compound & symmetry & system & functional & remark & density of states within about 0.2 eV of the Fermi level [states/eV per atom] \\
\hline
MnGa$_{2}$Al$_{6}$ & P$\bar{6}$2m, hexagonal & - & mBEEF & doubtful & 0.296 \\
PbSn$_{2}$CdTe$_{4}$ & Pmm2, orthorhombic & fixed PbSn$_{2}$ZnTe$_{4}$ cell & mBEEF & - & 0.095 \\
ordered Hf$_{0.5}$Zr$_{0.25}$Ti$_{0.25}$N & Pmmm, orthorhombic & - & LDA (VWN) & - & 0.365 \\
Ti$_{4}$AgAl$_{5}$ & P4/mmm, tetragonal & - & AM05 & - & 0.753 \\